Computed values

When the (010) surface plane of Ca3 Mg1 Te4 [Cmmm, #65] is calculated with r²SCAN+rVV10, the γ_surf is 0.4 J/m^2.
When As4 Cd2 Ge1 Sn1 [I4̄, #82] is calculated with Boltzmann equation in r²SCAN+rVV10, the average frequency-normalised phonon broadening at room temperature from r2SCAN including dispersion interactions is 1.4 %.
We ran r²SCAN+rVV10 on the (121) surface plane of As4 Ca3 In2 [Pnnm, #58] and found that its γ_surf is 0.8 J/m^2.
We ran r2SCAN on Cu3 Ga1 Se4 Tl2 [C222, #21] and found that its clamped-ion permittivity ε∞ computed with the r2SCAN functional is 11.55.